Ir (iridium) (space group Fm-3m), randomly located boron interstitial defects (B_i), defect-to-lattice-site ratio 2.9:100 by DFT-PBEsol -> shortest distance from B to the nearest B 2.77 Å, shortest distance from B to the nearest Ir 2.00 Å, shortest distance from Ir to the nearest Ir 2.59 Å
F⁻-induced scission of the Ge-H bond of GeH(GeH3)2-H (a Ge model cluster) in water, 4 extra explicit H2O, [etchant] = 1 M, direct route, no adduct by LC-ωPBE-D3(BJ)/SMD//B3LYP-D4 (remark: this method missed its lab check; the change with temperature is unreliable; ωB97M-V's barriers for Ge and SiGe are far above those from measured etch rates) -> log10 of the Eyring rate per bond in s⁻¹ (80 °C, 1 mol/L of etchant) -14.5